| Formula | Functional | Remark | 0 K thermochemical limit for the reaction [eV] |
|---|---|---|---|
| dissociative electron ionisation of an isolated MoF(NH2) molecule giving neutral Mo(NH2), F⁺ and 2 outgoing electrons | B2GP-PLYP-D3(BJ)//ωB97X-D3(BJ) | not checked against measurements; a structure keeps a stray imaginary mode | 22.99 |